Calculated properties

formula  system  theory  remark  result
an N dangling bond (backed by three Ga) with added H near the interface of Si3N4 on GaN(1-100)  1.1 Å into the GaN from interface 2  r²SCAN  one site in one model; a lower structure may be missing; not checked against measurements  binding energy (positive if bound) relative to a free H atom (charge 0 before and after) 4.60 eV; binding energy (positive if bound) relative to a free H atom (Fermi level at the VBM of GaN) 4.60 eV; binding energy (positive if bound) relative to a free H atom (Fermi level at mid-gap of GaN) 4.47 eV; binding energy (positive if bound) relative to a free H atom (Fermi level at the CBM of GaN) 3.29 eV
arsenic dangling bond with two Ga neighbours and one Al neighbour plus an added H atom, near an Al<sub>2</sub>O<sub>3</sub>/GaAs(001) (As-terminated) interface  1.0 Å into the GaAs from interface 2, the lower As-terminated (001) face of GaAs against Al2O3  r²SCAN  one site in one model; a lower structure may be missing; a nearby site is lower; a lower state of another sort isn't counted; not checked against measurements  binding energy (positive if bound) relative to a free H atom (charge +1 before and after) 1.02 eV
substitutional nitrogen (N_O) with additional hydrogen near the a-HfO<sub>2</sub>/a-In<sub>2</sub>O<sub>3</sub> heterointerface  2.3 Å into the amorphous In2O3 from interface 1  HSE06  one site in one model; the passivant doesn't stay bonded at the defect; its depth differs with its charge; not checked against measurements  binding energy (positive if bound) relative to a free H atom (charge 0 before and after) 4.62 eV
N on O's site with added H near the interface of amorphous HfO2 on amorphous InGaZn4O7  2.7 Å into the amorphous InGaZn4O7 from interface 1  r²SCAN  one site in one model; includes a wider rearrangement of the stack; an unsure charge correction; its depth differs with its charge; the passivant doesn't stay bonded at the defect; not checked against measurements  binding energy (positive if bound) relative to a free H atom (charge +5 before and after) 3.76 eV; binding energy (positive if bound) relative to a free H atom (charge +4 before and after) 3.33 eV; binding energy (positive if bound) relative to a free H atom (charge +3 before and after) 2.41 eV